Calculated properties

## trimolybdenum silicide (Pm-3n, no. 223), self-supporting film (orientation (111), thickness 0.46 nm), 7 atomic layers, both faces Si-terminated
PBEsol + non-self-consistent spin-orbit coupling on rescaled r²SCAN geometries results
density of states at the Fermi level: 1.00 states/(eV atom)

## Al3V (I4/mmm), randomly placed V atoms on Al sites, D022 structure, 6.2 per 100 lattice sites, or 8% of the Al sites, begun with parallel moments
PBEsol results
density of states at the Fermi level: 0.44 states/(eV atom)